Cu3Pt2 [Pm, No. 6] was studied in BEEF-vdW, where its near-Fermi-level density of states (DOS, window half-width ≈ 0.4 eV) equals 0.544 states/eV per atom.

Within DFT (r2SCAN), a slab model of the (101) surface of Au5Co (film thickness ~11 Å, {331}-oriented with respect to the parent cubic axes) is found to have a near-Fermi-level density of states (DOS, window half-width ≈ 0.2 eV) of 0.407 states/eV per atom, a spin polarization near EF of -21.84 % and a maximum atom-resolved spin moment of 2.164 μ_B.